Formula & Symmetry & System & Method & Remark & Result \\
\hline
HfZrO4 & I41/a & +3% shear strain between [110] and [001] & PET-OMat-S (machine-learned potential) & - & strain-induced change in total energy 0.437 meV per atom; τ_shear 0.405 GPa \\
FeSeS & No. 31 & ε_biax = +2.4% in the (100) plane & PBEsol & - & strain-induced change in total energy 15.71 meV per atom; average of the two in-plane principal stresses (tension taken as positive) 7.081 GPa \\
TiCoSi & No. 62 & uniaxial strain ε = -3% along [010] & LDA & - & strain-induced change in total energy 6.851 meV per atom; longitudinal stress in uniaxial tension (+) or compression (−) -5.827 GPa \\
WS₂ & - & 2D sheet, isotropic in-plane strain of -1% & PBEsol & - & strain-induced change in total energy 3.517 meV per atom; mean in-plane stress (σxx + σyy)/2 (negative in compression) -2.011 N/m \\
PbGeO₃ & No. 8 & uniaxial strain ε = +1% along [100] & PET-OMAD-S (machine-learned potential) & - & strain-induced change in total energy 0.121 meV per atom; longitudinal stress in uniaxial tension (+) or compression (−) 0.252 GPa \\
ordered Sn₀.₅Si₀.₅O₂ & No. 65 & [100], [001] shear strain component = +3.6% & CHGNet 0.3.0 (machine-learned potential) & - & strain-induced change in total energy 5.456 meV per atom; τ_shear 4.982 GPa \\
Pt₂Ni₂GeSi₃ & No. 6 & ε_biax = +0.8% in the (100) plane & PBEsol & doubtful & strain-induced change in total energy 1.435 meV per atom \\
K₂TaNbO₆ & No. 123 & uniaxial strain ε = +1.5% along [100] & PET-OMat-S (machine-learned potential) & - & strain-induced change in total energy 3.105 meV per atom; longitudinal stress in uniaxial tension (+) or compression (−) 4.998 GPa \\
ordered Ge₁.₅Si₁.₅N₄ & No. 5 & (010)-plane biaxial strain: +2%, cell clamped out of plane & SevenNet-l3i5 (machine-learned potential) & - & strain-induced change in total energy 12.12 meV per atom; average of the two in-plane principal stresses (tension taken as positive) 8.839 GPa \\
wurtzite ZnS & - & [112̄0], [11̄00] shear strain component = +2.4% & PET-OMat-S (machine-learned potential) & - & strain-induced change in total energy 1.234 meV per atom; τ_shear 0.815 GPa \\
CoNi₂Sn₆ & No. 139 & ε_biax = -1.6% in the (001) plane & CHGNet 0.3.0 (machine-learned potential) & - & strain-induced change in total energy 2.101 meV per atom; average of the two in-plane principal stresses (tension taken as positive) -1.017 GPa \\
BaHf2O5 & C2/m & +2.25% uniaxial strain along [010] & PBEsol & - & strain-induced change in total energy 5.414 meV per atom; longitudinal stress in uniaxial tension (+) or compression (−) 5.362 GPa \\
ordered Zr₀.₂₅Ti₀.₇₅N & No. 166 & ε_biax = +0.8% in the (0001) plane & GFN1-xTB (tight binding) & - & strain-induced change in total energy 2.122 meV per atom; average of the two in-plane principal stresses (tension taken as positive) 3.516 GPa \\
Cu₃AgBr₄ & No. 215 & ε_biax = -1% in the (001) plane & PBE & - & strain-induced change in total energy 0.453 meV per atom; average of the two in-plane principal stresses (tension taken as positive) -0.263 GPa \\
Ge₂Ga₂Te₅ & No. 164 & (0001)-plane biaxial strain: +3%, cell clamped out of plane & r2SCAN+rVV10 & doubtful & strain-induced change in total energy 16.04 meV per atom \\
ZrSe₂ & No. 164 & uniaxial strain ∥ [112̄0]: -4.5%, transverse dimensions constant & LDA & - & strain-induced change in total energy 18.50 meV per atom; longitudinal stress in uniaxial tension (+) or compression (−) -5.685 GPa \\
Li₂TaNbO₆ & No. 5 & uniaxial strain ∥ [010]: +1%, transverse dimensions constant & SevenNet-l3i5+D3(BJ) (machine-learned potential) & - & strain-induced change in total energy 0.720 meV per atom; longitudinal stress in uniaxial tension (+) or compression (−) 1.930 GPa \\
ordered Ta₁.₅Nb₀.₅O₅ & No. 6 & [100], [010] shear strain component = +3% & PET-MAD-S 1.6+D3(BJ) (machine-learned potential) & - & strain-induced change in total energy 2.199 meV per atom; τ_shear 1.703 GPa \\
B2 CuZr & - & uniaxial strain ε = +0.5% along [110] & EAM (force field) & - & strain-induced change in total energy 0.213 meV per atom; longitudinal stress in uniaxial tension (+) or compression (−) 0.812 GPa \\
GaSbBr₆ & - & 2D sheet, isotropic in-plane strain of +6% & PBE & - & strain-induced change in total energy 26.59 meV per atom; mean in-plane stress (σxx + σyy)/2 (negative in compression) 1.314 N/m \\
Cd₇ZnS₄Te₄ & No. 160 & uniaxial strain ε = +1% along [0001] & PBEsol & - & strain-induced change in total energy 0.493 meV per atom; longitudinal stress in uniaxial tension (+) or compression (−) 0.631 GPa \\
WMoSe₃Te & - & 2D sheet, uniaxially strained by -1.5% along a shortest lattice vector & PBE & - & strain-induced change in total energy 2.491 meV per atom; uniaxial stress as force per unit width (positive for tension) -1.637 N/m \\
MgCdSSe & No. 156 & ε_biax = -2.4% in the (101̄0) plane & vdW-DF-cx & - & strain-induced change in total energy 6.050 meV per atom; average of the two in-plane principal stresses (tension taken as positive) -1.530 GPa \\
TaMo3S6Se2 & Imm2 & -2% uniaxial strain along [100] & PBE+D3(BJ) & - & strain-induced change in total energy 4.764 meV per atom; longitudinal stress in uniaxial tension (+) or compression (−) -4.293 GPa \\